Calculated properties

At the DFT-PBEsol level, IrTe2 (space group P-3m1) shows a density ρ of 10.39 g/cm^3 and an electronic density of states at the Fermi level N(EF) of 0.58 per eV per atom. Experimentally, it has a density of 10.3 g/cm³ (X-ray density).
At the r²SCAN+rVV10, from the optical spectrum level, LiZrSe2 (space group P-3m1) shows an intraband plasma frequency of 4.08 eV.
According to DFT-r2SCAN, ytterbium rhodium phosphide (YbRh6P4) (space group P-6m2) has an E_form of -0.9 eV/atom.
According to r²SCAN+rVV10, Ti3Te4 (space group P63/m) has a cell volume per atom of 26 A^3/atom.
At the DFT-r2SCAN level, barium zinc phosphide (BaZn2P2) (space group I4/mmm) shows a calculated Eg of 0.1 eV.
According to DFT-r2SCAN, CaYPd4Au2 intermetallic (space group P4/mmm) has a magnetization M of 0.0 μB per atom.
According to DFT-r2SCAN, h-yttrium indium oxide has an E_form of -2.9 eV/atom.
At the r²SCAN+rVV10 level, BaCu2S2 (space group I4/mmm) shows an average effective mass of the heavier carrier of 1.41 m₀.
At the DFT-r2SCAN level, cesium lead oxide (Cs2Pb2O3) (space group I2_13) shows an E_form of -1.4 eV/atom.
According to DFT-r2SCAN, BaZnB2O5 (space group C2) has a highest piezoelectric coupling k² for thickness-longitudinal vibration of 1.0 %, a piezoelectric charge coefficient d33 along the direction of its maximum of 5.5 pC/N, a largest e33 over all crystal orientations of 0.34 C m⁻², a maximum e31,f of 0.39 C m⁻², a largest g33 over all crystal orientations of 80.5 mV m/N and a maximum energy harvesting figure of merit e31,f²/ε of 2.3 GPa.
At the r²SCAN+rVV10, from the Fermi surface level, Zr2AsTe2 (space group R-3m) shows an average plasma frequency ωp of 3.63 eV.
According to DFT-r2SCAN, KCu4Te4Se (space group Immm) has a lowest optical phonon frequency of 28 cm^-1, an ω_max(Γ) without LO-TO splitting of 220 cm^-1 and a frequency ω for in-phase motion of potassium and its periodic copies of 77 cm^-1.